First-principles data

H4IrMg2 in Imm2 by r²SCAN → net magnetic moment μ 0.00 μB per atom
Cd2B2O5 in P-1 by r2SCAN+rVV10 → net magnetic moment μ 0.00 μB per atom
O6SbSc3 in P-3 by r2SCAN+D4 → net magnetic moment μ 0.00 μB per atom
PbSnSr in C2/m by r²SCAN → net magnetic moment μ 0.00 μB per atom
CoSnZr in P-62m by r²SCAN → net magnetic moment μ 0.00 μB per atom
NaO2Ta in P-6m2 by r2SCAN+rVV10 → net magnetic moment μ 0.00 μB per atom
BBe7Os2Si2 in R3m by r²SCAN → net magnetic moment μ 0.00 μB per atom
Nb2SnTa in P42/mmc by r²SCAN → net magnetic moment μ 0.00 μB per atom